Computed values

r2SCAN run on Li5BeVSiO8 [P-42m], neutral missing O atom (Va_O), under oxygen-rich conditions finished: defect formation energy = 5.71 eV
HSE06 run on CuZn2Al3O8 [R-3m] finished: calculated smallest direct band-gap energy E_g,dir = 2.77 eV